Calculated properties

Calculations on the reaction Mo(CH2CHCH2)Cp(CO)2* → Mo(CH2CHCH)Cp(CO)2* + H* on Mo(110) precovered with 11.4 H per nm² (1.75 nm² cell) with rev-vdW-DF2 (remark: this method missed its lab check on clean surfaces' barriers) yield an energy of the activated complex relative to the reactant in the gas phase of -2.98 eV and a transition-state destabilisation relative to the clean surface, both energies referenced to the gas (positive = less stable) of 1.41 eV.
With r²SCAN+rVV10//rev-vdW-DF2, we obtain for the reaction Ru(cymene)(chd)* → Ru(cyclo[C(C(CH3)2)CHCHC(CH3)CHCH])(chd)* + H* on Ru(0001) precovered with 5.7 NH per nm² (1.59 nm² cell, chd: 1,3-cyclohexadiene, cymene: p-cymene) (remark: the same calculation in rev-vdW-DF2 missed its lab check on clean surfaces' barriers; the barrier may be too high, as the path starts above the reactants' lowest state; any barrier to entering the layer is left out) an energy of the activated complex relative to the reactant in the gas phase of -0.77 eV.
With optB88-vdW//rev-vdW-DF2, we obtain for the reaction NH3* → NH2* + H* on Rh(111) precovered with 1.3 acac per nm² (1.57 nm² cell, acac: acetylacetonate) (remark: the same calculation in rev-vdW-DF2 missed its lab check on clean surfaces' barriers; any barrier to entering the layer is left out) an energy of the activated complex relative to the reactant in the gas phase of 0.16 eV.
With r²SCAN+rVV10//rev-vdW-DF2, we obtain for the reaction Si3H8* → SiH3SiH2* + SiH3* on Si-terminated tetragonal MoSi2(112) precovered with 12.1 O per nm² (1.24 nm² cell) (remark: the same calculation in rev-vdW-DF2 missed its lab check on clean surfaces' barriers; the layer has a lower arrangement that the search missed; the surface itself rearranges; may include a further rebuilding of the surface; a lower path, on which other bonds change too, may exist; only an estimate, as no saddle converged) an energy of the activated complex relative to the reactant in the gas phase of 0.58 eV.
With RPBE//rev-vdW-DF2, we obtain for the reaction O2* → 2 O* on Ir(111) precovered with 1.9 (MeCp) per nm² (1.61 nm² cell) (remark: any barrier to entering the layer is left out) an energy of the activated complex relative to the reactant in the gas phase of -0.84 eV.
With rev-vdW-DF2, we obtain for the reaction TiCl4* → TiCl3* + Cl* on Si-terminated C54-TiSi2(111) precovered with 5.9 Cl per nm² (1.36 nm² cell) (remark: this method missed its lab check on clean surfaces' barriers; the surface itself rearranges) an energy of the activated complex relative to the reactant in the gas phase of -0.02 eV and a transition-state destabilisation relative to the clean surface, both energies referenced to the gas (positive = less stable) of 0.50 eV.
With RPBE//rev-vdW-DF2, we obtain for the formation of SiCl3* and Me-amd* from SiCl3N(C(CH3)(NCH3))(CH3)* on the Si-terminated (011) facet of RhSi in the MnP structure (indexed with b < a < c) (Me-amd: N,N'-dimethylacetamidinate) (remark: a lower path, on which other bonds change too, may exist; only an estimate, as no saddle converged) an energy of the activated complex relative to the reactant in the gas phase of 1.93 eV.